First-principles data

* Sb3AsTe6 (space group P21/m): G0W0 from r²SCAN (with r²SCAN's spin-orbit coupling added) theoretical G0W0+SOC direct band gap 0.35 eV, theoretical energy of the minimum direct gap above E_g in G₀W₀ with SO coupling 0.07 eV
* Nb2Sr2O7 (space group P21): G0W0 from r²SCAN (with r²SCAN's spin-orbit coupling added) theoretical G0W0+SOC direct band gap 4.75 eV, theoretical energy of the minimum direct gap above E_g in G₀W₀ with SO coupling 0.00 eV